Calculated properties

At the PBEsol level, BeZn2S2Se in P3m1 shows a bulk modulus of 78 GPa.

According to PBEsol, LiAgIn2Se3S in P1, No. 1 has a bulk modulus of 43 GPa.

At the PBEsol level, La2Pt2SbP in P3m1, No. 156 shows a bulk modulus of 106 GPa.

At the MACE-MPA-0 (machine-learned potential) level, LiAgPb2I6 in R3, No. 146 shows a bulk modulus of 17 GPa.